(0001)-oriented AlN with three-quarters of a monolayer of fluorine atoms, referenced to the topmost aluminum layer, surface Al atom (bonded to F and 3 N; 1.7 Å below the adsorbate-free surface's top heavy atom; one of 2 alike) beside intact adsorbed WF6, surface concentration Γ = 1.00 nm⁻²
functional: r2SCAN ΔSCF on r2SCAN+rVV10 geometries
remark: its lab check passed, but had no case like this; the slab has an unscreened polarization field; the slab's own field lowers the top's lines by roughly 0.55 eV against the substrate's; a bond of the surface opens
Al 2p3/2 core-level shift with respect to the substrate line: -0.34 eV
initial-state component of the Al 2p3/2 binding energy shift with respect to the substrate line: -0.77 eV

bare amorphous Al2O3, surface Al atom (bonded to 5 O; 2.5 Å below the adsorbate-free surface's top heavy atom) beside reacted ZnEt2 (split into C2H5Zn (on O) and C2H5 (on Al)), coverage 0.90 per nm²
functional: HSE06 ΔSCF on r2SCAN+rVV10 geometries
remark: its lab check passed, but had no case like this; one small patch, and a learned potential made the glass; other products may be lower
Al 2p3/2 core-level shift with respect to the substrate line: 0.52 eV

bare β-Si3N4(0001), Al atom (bonded to 3 N of the surface) of reacted AlMe2(OiPr) (split into Al (on N), 2 × CH3 (on Si) and C3H7O (on Si)), coverage 0.67 per nm²
functional: HSE06 ΔSCF on r2SCAN+rVV10 geometries
remark: not checked against measurements; the surface is metastable, as it has a lower form; other products may be lower
shift in aluminum 2p3/2 binding energy from that of aluminum bonded to O and 2 C in dimethylaluminium isopropoxide vapour: 0.94 eV

a-HfO2 (6.7 OH/nm²), Al atom (in CH4AlO; bonded to O and C, and to 2 O of the surface) of the adsorbed product of the step O-AlMe2* + H2O → O-AlMe(OH)* + CH4 (earlier: AlMe3 monomer binds at O-H and loses Me as CH4), surface concentration Γ = 0.84 nm⁻²
functional: PBEsol ΔSCF on r2SCAN+rVV10 geometries
remark: not checked against measurements; one small patch, and a learned potential made the glass; the product may have lower forms
Al 2p3/2 CLS (ref. Al bonded to 3 C in TMAl gas): -1.18 eV